DFT results

Compound; Space group; System; Functional; Remark; Result
antimony selenide; P2_1/m; conduction-band electrons; HSE06+SOC; -; highest power factor over relaxation time (900 K) 40 ×10¹⁰ W/(m K² s)
tungsten disulfide; P-6m2; p-type transport; HSE06+SOC; -; "highest power factor over relaxation time (300 K) 6.4 ×10¹⁰ W/(m K² s); highest power factor over relaxation time (600 K) 18 ×10¹⁰ W/(m K² s); highest power factor over relaxation time (900 K) 31 ×10¹⁰ W/(m K² s)"
CdIn4P4Se; R3m; p-type transport; HSE06+SOC; -; highest power factor over relaxation time (900 K) 35 ×10¹⁰ W/(m K² s)
GeSb2Se4; R-3m; conduction-band electrons; HSE06+SOC; -; highest power factor over relaxation time (900 K) 72 ×10¹⁰ W/(m K² s)
WMo2Te6; P3m1; p-type transport; HSE06+SOC; -; "highest power factor over relaxation time (300 K) 3.4 ×10¹⁰ W/(m K² s); highest power factor over relaxation time (600 K) 11 ×10¹⁰ W/(m K² s); highest power factor over relaxation time (900 K) 20 ×10¹⁰ W/(m K² s)"
strontium nickelate; P6_3mc; p-type transport; HSE06+SOC; -; "highest power factor over relaxation time (300 K) 15 ×10¹⁰ W/(m K² s); highest power factor over relaxation time (600 K) 41 ×10¹⁰ W/(m K² s); highest power factor over relaxation time (900 K) 53 ×10¹⁰ W/(m K² s)"
ordered W0.75Mo0.25S2; P-6m2; conduction-band electrons; HSE06+SOC; -; "highest power factor over relaxation time (300 K) 10 ×10¹⁰ W/(m K² s); highest power factor over relaxation time (600 K) 30 ×10¹⁰ W/(m K² s); highest power factor over relaxation time (900 K) 53 ×10¹⁰ W/(m K² s)"
CaSn2O5; Cmcm; p-type transport; r²SCAN+SOC; -; "highest power factor over relaxation time (600 K) 23 ×10¹⁰ W/(m K² s); highest power factor over relaxation time (900 K) 24 ×10¹⁰ W/(m K² s)"
La2SiO4(CO3); P-1; conduction-band electrons; HSE06+SOC; -; "highest power factor over relaxation time (300 K) 6.7 ×10¹⁰ W/(m K² s); highest power factor over relaxation time (600 K) 7.6 ×10¹⁰ W/(m K² s); highest power factor over relaxation time (900 K) 7.1 ×10¹⁰ W/(m K² s)"
ThCr2B6; Immm; holes; HSE06+SOC; -; "highest power factor over relaxation time (300 K) 0.59 ×10¹⁰ W/(m K² s); highest power factor over relaxation time (600 K) 2.9 ×10¹⁰ W/(m K² s); highest power factor over relaxation time (900 K) 4.9 ×10¹⁰ W/(m K² s)"
BaSr2S3; P-3m1; holes; HSE06+SOC; -; "highest power factor over relaxation time (600 K) 37 ×10¹⁰ W/(m K² s); highest power factor over relaxation time (900 K) 61 ×10¹⁰ W/(m K² s)"
ordered PbZr0.4Ti0.6O3; Pmm2; p-type transport; r²SCAN+SOC; -; "highest power factor over relaxation time (300 K) 6.2 ×10¹⁰ W/(m K² s); highest power factor over relaxation time (600 K) 14 ×10¹⁰ W/(m K² s); highest power factor over relaxation time (900 K) 28 ×10¹⁰ W/(m K² s)"
ordered Ba0.75Sr0.25MoO4; P1; conduction-band electrons; HSE06+SOC; -; "highest power factor over relaxation time (600 K) 9.3 ×10¹⁰ W/(m K² s); highest power factor over relaxation time (900 K) 11 ×10¹⁰ W/(m K² s)"
AgCuHgSiS4; I-4; p-type transport; HSE06+SOC; -; "highest power factor over relaxation time (300 K) 32 ×10¹⁰ W/(m K² s); highest power factor over relaxation time (600 K) 67 ×10¹⁰ W/(m K² s); highest power factor over relaxation time (900 K) 81 ×10¹⁰ W/(m K² s)"
ordered BaTe0.5Se1.5; Immm; conduction-band electrons; r²SCAN+SOC; The undoped crystal's own electrons and holes change the coefficient by 10 μV/K or more up to 10²⁰ per cm³ at 300 K, up to 10²¹ at 600 K and up to 10²¹ at 900 K, and the second set's often at heavier doping and lower temperature too. Those values, of which some even have their sign reversed, hang on the overlap, and on giving electrons and holes the same relaxation time. r2SCAN can close a real gap. HSE06 gives these bands no gap; highest power factor over relaxation time (900 K) 0.29 ×10¹⁰ W/(m K² s)
C4H2KN3O; P2_1/c; p-type transport; HSE06+SOC; The holes are so heavy that they may hop rather than move in bands, which the calculation assumes; "highest power factor over relaxation time (300 K) 3.2 ×10¹⁰ W/(m K² s); highest power factor over relaxation time (600 K) 2.0 ×10¹⁰ W/(m K² s); highest power factor over relaxation time (900 K) 1.4 ×10¹⁰ W/(m K² s)"
Rb2P3; Fmmm; conduction-band electrons; HSE06+SOC; -; highest power factor over relaxation time (with a coefficient of at least 100 microvolt per K, 300 K) 6.3 ×10¹⁰ W/(m K² s)
MgSb4Se7; C2/m; conduction-band electrons; HSE06+SOC; -; highest power factor over relaxation time (with a coefficient of at least 100 microvolt per K, 900 K) 20 ×10¹⁰ W/(m K² s)
alpha-cesium bifluoride; -; p-type transport; HSE06+SOC; -; "highest power factor over relaxation time (300 K) 9.6 ×10¹⁰ W/(m K² s); highest power factor over relaxation time (600 K) 15 ×10¹⁰ W/(m K² s); highest power factor over relaxation time (900 K) 15 ×10¹⁰ W/(m K² s)"
perovskite SrHfS3; Pnma; holes; r²SCAN+SOC; -; highest power factor over relaxation time (300 K) 5.5 ×10¹⁰ W/(m K² s)
BiTa7O19; P-6c2; p-type transport; r²SCAN+SOC; -; "highest power factor over relaxation time (300 K) 11 ×10¹⁰ W/(m K² s); highest power factor over relaxation time (600 K) 16 ×10¹⁰ W/(m K² s); highest power factor over relaxation time (900 K) 18 ×10¹⁰ W/(m K² s)"
Rb4SnO4; P-1; p-type transport; r²SCAN+SOC; The holes are so heavy that they may hop rather than move in bands, which the calculation assumes; highest power factor over relaxation time (900 K) 5.1 ×10¹⁰ W/(m K² s)
beta-metaboric acid; -; p-type transport; r²SCAN+SOC; The holes are so heavy that they may hop rather than move in bands, which the calculation assumes; "highest power factor over relaxation time (300 K) 6.8 ×10¹⁰ W/(m K² s); highest power factor over relaxation time (600 K) 7.0 ×10¹⁰ W/(m K² s); highest power factor over relaxation time (900 K) 7.1 ×10¹⁰ W/(m K² s)"
tantalum dioxide; I4_1/a; conduction-band electrons; r²SCAN+SOC; The undoped crystal's own electrons and holes change the coefficient by 10 μV/K or more up to 10¹⁹ per cm³ at 600 K and up to 10²⁰ at 900 K, and the second set's often at heavier doping and lower temperature too. Those values hang on the gap, and on giving electrons and holes the same relaxation time. r2SCAN usually makes a gap too narrow. HSE06 gives these bands a gap of 1.32 eV; "highest power factor over relaxation time (300 K) 21 ×10¹⁰ W/(m K² s); highest power factor over relaxation time (600 K) 40 ×10¹⁰ W/(m K² s); highest power factor over relaxation time (900 K) 46 ×10¹⁰ W/(m K² s)"